hybrid DFT (HSE06) gives trigonal V₂Ni (P-3m1) a bulk modulus of 213 GPa.
DFT-LDA predicts that tetragonal CaRuNiSi₂ (I-4m2) has a volume of 15 Å³/atom.
hybrid DFT (HSE06) gives CuCrO2 (Cmcm) (at 6 GPa) a theoretical band gap of 3.2 eV. Experiment gives CuCrO2 (R-3m) at ambient pressure a band gap of 3.2 eV.
TM predicts that cubic Zr₄BN₃ (Pm-3m) has a formation energy of -1.6 eV/atom.
DFT-LDA gives trigonal barium calcium tantalate (P-3m1) a theoretical smallest direct gap of 3.446 eV.
DFT (r2SCAN) gives CsAu2F3 (Immm) a lowest optical phonon at the zone centre (negative if imaginary) of -43.63 cm⁻¹.
hybrid DFT (HSE06) predicts that beta-elemental tin (I4₁/amd) (+0.5% [001] uniaxial strain) (remark: without LO-TO splitting) has a highest zone-center phonon of 128 cm-1. Experiment gives Sn (β-Sn, I41/amd) a highest zone-centre phonon of 126.6 cm⁻¹ (Γ5 mode, zero-pressure value of fit to pressure data, Raman spectroscopy).
revTPSS predicts that orthorhombic Al₃NPAs (Imm2) (-1% biaxial strain parallel to (001)) has an energy relative to the unstrained cell of 1.524 meV/atom and a mean in-plane stress, positive in tension of -1.435 GPa.